Simulation summary

Compound, Case, Functional, Remark, Result
bare W(110), "reaction [C8H17O3P]H* + Hf(NMe2)4 → [C8H17O3P]Hf(NMe2)3* + HNMe2 (Hf(NMe2)4 = tetrakis(dimethylamido)hafnium) at a full inhibitor layer of octylphosphonic acid (bound by OctPO3H2 → PC8H18O3* + ½ H2; 5.4 per nm²), less one molecule per cell,, 1.48 nm² cell", r²SCAN+rVV10, "not checked against measurements; from a constrained structure, not a true saddle; the reference layer relaxed to a lower form", transition-state energy (relative to the separated reactants) 5.10 eV; activation barrier (from the adsorbed state) 5.66 eV
"Ru(0001), with a quarter layer of O in hcp hollows (2×2)", "reaction [C4H9S]* + HfCl4 → Cl* + [C4H9S]HfCl3* at a full inhibitor layer of butanethiol (bound by BuSH → C4H9S* + ½ H2; 5.7 per nm²), less one molecule per cell,, 1.76 nm² cell", r²SCAN+rVV10, not checked against measurements; the reference layer relaxed to a lower form; the top may be a constrained point on the way into the layer, transition-state energy (relative to the separated reactants) 1.41 eV
"W native oxide, modeled as a-WO3 with 4.1 OH/nm²", "reaction O-H* + MoCl5 → O-MoCl4* + HCl at a full inhibitor layer of ethanol (bound by EtOH + OH* → C2H5O* + H2O; 3.4 per nm²), 1.46 nm² supercell", r²SCAN+rVV10, "not checked against measurements; a surface atom is drawn up, over an unknown barrier; from a constrained structure, not a true saddle; one patch of a glass that a learned potential made; the products lie above the transition state", "transition-state energy (relative to the separated reactants) -0.48 eV; shift of the transition-state energy by the inhibitor (inhibited less uninhibited surface, each at its best site) -0.28 eV"
"O-MoO2Br*-bearing hydroxylated monoclinic ZrO2(-111) (4.5 bridging OH per nm²), from O-H* + MoO2Br2 → O-MoO2Br* + HBr", "reaction MoO2Br* + H2 → MoHO2* + HBr, 1.33 nm² supercell", optB88-vdW//r²SCAN+rVV10, not checked against measurements; the reference surface relaxed to a lower form, transition-state energy (relative to the separated reactants) 1.56 eV; reaction energy (from the separated reactants to the adsorbed products) 1.46 eV; reaction energy (from the separated reactants to the separated products) 1.68 eV; desorption energy of the gaseous product 0.22 eV